Simulation summary

| Crystal | Space group | System | Theory | Volume [Å³ per atom] |
|---|---|---|---|---|
| Ta<sub>6</sub>Co<sub>16</sub>Si<sub>7</sub> G phase | - | - | r2SCAN | 11.9 |
| GeAs<sub>4</sub>Se<sub>7</sub> | P-3m1 | - | r²SCAN+rVV10 | 22.9 |
| Pd<sub>8</sub>OsSe<sub>15</sub> | R3 | - | r²SCAN+rVV10 | 19.8 |
| FeGa<sub>2</sub>F<sub>9</sub> | P-3m1 | - | HSEsol | 13.4 |
| Ti<sub>3</sub>O<sub>2</sub> | R-3c | - | r2SCAN | 11.1 |
| KTmO<sub>2</sub> | R-3m | - | r2SCAN | 15.3 |
| Lu2RhHg | P4/mmm | - | r2SCAN | 21.1 |
| Y2Ru | Pnma | no spin | r2SCAN | 24.1 |
| Ba<sub>2</sub>PbBi<sub>2</sub> | Immm | - | r²SCAN+rVV10 | 38.6 |
| YSc<sub>3</sub>O<sub>6</sub> | Ia-3 | - | r2SCAN | 12.6 |
| Mg2ZnSe2S | P21 | - | r²SCAN+rVV10 | 23.6 |
| rock-salt InSe | - | - | r²SCAN+rVV10 | 24.8 |
| Th<sub>3</sub>RuTe<sub>2</sub> | C2/m | - | r2SCAN | 30.8 |
| PdAu<sub>6</sub> | R-3m | - | r2SCAN | 17.2 |
| VIn<sub>31</sub>Sn<sub>16</sub>Se<sub>16</sub> | P2 | - | r²SCAN+rVV10 | 32.3 |
| Ac<sub>3</sub>Cu | Pnma | - | r2SCAN | 37.5 |